Nb3CrAl2C2 (niobium chromium aluminum carbide) [P3m1, No. 156]
functional: PET-OMat-S (machine-learned potential)
bulk modulus B: 160 GPa

Cu-In-Sn compound CuInSn [P42/mmc, No. 131]
functional: GGA-PBEsol
bulk modulus B: 73 GPa

TiTaC (titanium tantalum carbide) [P3m1, No. 156]
functional: PET-OMat-S (machine-learned potential)
remark: doubtful: the cell is unstable against strain in DFT
bulk modulus B: 182 GPa

Ag4Co3IrTe8 (silver cobalt iridium telluride) [R-3m, No. 166]
functional: GGA-PBEsol
bulk modulus B: 65 GPa

Cu-Au compound Cu3Au5 [Amm2, No. 38]
functional: EAM (force field)
bulk modulus B: 216 GPa

Ti-Cr-Co compound Ti2CrCo [Fm-3m, No. 225]
functional: r²SCAN
remark: doubtful
bulk modulus B: 102 GPa

Rb2AcOsO6 [Fm-3m]
functional: SevenNet-l3i5 (machine-learned potential)
bulk modulus B: 93 GPa

Ca3SiS [Imma, No. 74]
functional: GGA-PBEsol
bulk modulus B: 42 GPa

Li2IrCl6 (lithium iridium chloride) [R-3, No. 148]
functional: rVV10
bulk modulus B: 23 GPa

Ca2HFBrCl [I212121]
functional: r2SCAN+D3(BJ)
bulk modulus B: 32 GPa

Ag2SnSeTe2 [Cmc21]
functional: GGA-PBEsol
bulk modulus B: 47 GPa

La2ScTiO6 (lanthanum scandium titanium oxide) [P21/c, No. 14]
functional: MACE-MPA-0 (machine-learned potential)
bulk modulus B: 152 GPa

YInN2 [Pmmm]
functional: GGA-PBEsol
bulk modulus B: 172 GPa

Sc2BiO2 (scandium bismuth oxide) [I4/mmm, No. 139]
functional: GGA-PBEsol
bulk modulus B: 84 GPa

HfNb2WSi2 [Fmm2]
functional: GGA-PBEsol
bulk modulus B: 206 GPa

Zn3Al4Ga [R-3m]
functional: MACE-MPA-0 (machine-learned potential)
bulk modulus B: 68 GPa

GdBiO4 (gadolinium bismuth oxide) [P21/c, No. 14]
functional: SevenNet-l3i5 (machine-learned potential)
bulk modulus B: 106 GPa

Mo-W-Pt-Ni compound Mo2WPt6Ni3 [Cmmm, No. 65]
functional: EAM (force field)
bulk modulus B: 190 GPa

Ca3Cu4Ga4 [I-43m]
functional: GGA-PBEsol
bulk modulus B: 73 GPa

Ca2MnIr4P3 (calcium manganese iridium phosphide) [P-4m2, No. 115]
functional: PET-OMat-S (machine-learned potential)
remark: not the ground state
bulk modulus B: 148 GPa

ZrCr6Ge6 [P6/mmm]
functional: GGA-PBEsol
bulk modulus B: 194 GPa

NaLiBeGeSe4 [I-4]
functional: MACE-MPA-0+D3(BJ) (machine-learned potential)
bulk modulus B: 39 GPa

Be3HgTe3S [R3m, No. 160]
functional: r²SCAN
bulk modulus B: 58 GPa

Y5Bi4S [I4/m]
functional: GGA-PBEsol
bulk modulus B: 64 GPa